Computed values

Formula	Symmetry	System	Functional	Remark	Energy relative to the R3m order [meV/atom]
Al2NP	Ima2	-	LDA	doubtful: it includes the strain energy of another functional's geometry	-30.66
TiSiC2	Cm	Pm site ordering, fraction of unlike pairs = 50%	PET-OMAD-S (machine-learned potential)	-	-0.189
NbSiC2	R3m	Pm order with 50% unlike pairs	PBEsol	doubtful: it includes the strain energy of another functional's geometry	-0.016
AlGaLi2Ge2	F-43m	-	PBE	-	-0.042
HgCd3STe3	Imm2	-	HSE06	doubtful: it includes the strain energy of another functional's geometry	-0.045
CdCs2SeSO6	R-3m	R-3m site ordering, fraction of unlike pairs = 100%	MACE-MPA-0+D3(BJ) (machine-learned potential)	-	0.327
GaB3SbAs3	Ima2	Cm site ordering, fraction of unlike pairs = 42%	HSE06	doubtful: it includes the strain energy of another functional's geometry	9.284
Ga2PAs	F-43m	-	GFN1-xTB (tight binding)	-	0.121
K3RbSeTe4	Imm2	-	PBE	-	-0.354
Bi3Sb5	Cm	Cm order with 42% unlike pairs	r2SCAN	doubtful: it includes the strain energy of another functional's geometry	10.25
GaInN2	F-43m	-	LAK	doubtful: it includes the strain energy of another functional's geometry	-0.437
CuAu-ordered GaAlAs2	P-4m2	-	LDA	doubtful: it includes the strain energy of another functional's geometry	0.916